compound & case & functional & remark & lower limit of log_10[R$_{uptake}$(Ru(0001))/R$_{uptake}$(Si$_2$N$_2$O)] at 150 °C & lower limit of log_10[R$_{uptake}$(Ru(0001))/R$_{uptake}$(Si$_2$N$_2$O)] at 250 °C & lower limit of log_10[R$_{uptake}$(Ru(0001))/R$_{uptake}$(Si$_2$N$_2$O)] at 350 °C & orders of magnitude by which uptake on Ru(0001) is faster than on Si$_2$N$_2$O at 150 °C, upper limit & orders of magnitude by which uptake on Ru(0001) is faster than on Si$_2$N$_2$O at 250 °C, upper limit & orders of magnitude by which uptake on Ru(0001) is faster than on Si$_2$N$_2$O at 350 °C, upper limit \\
\hline
bare Ru(0001) versus amorphous Si2N2O with 1.7 NH2, 3.4 OH and 3.4 NH per nm² & initial uptake of tricarbonyl(trimethylenemethane)ruthenium after the inhibitor aniline (100 Pa; a full layer wherever it stays), 10 Pa precursor partial pressure & transition-state theory on optB88-vdW//r2SCAN+rVV10 (no better than guessing on published processes) & r2SCAN+rVV10 missed its lab check on sticking probabilities; first steps on ideal surfaces, not a film's selectivity; one patch of a glass that a learned potential made; the limits are for a further step that takes 1 s or no time; the slab has a lower form; this approach missed its lab check on selectivity; uptake on Ru(0001) may be too high & 6.9 & 6.5 & 6.2 & 10.9 & 11.8 & 10.5 \\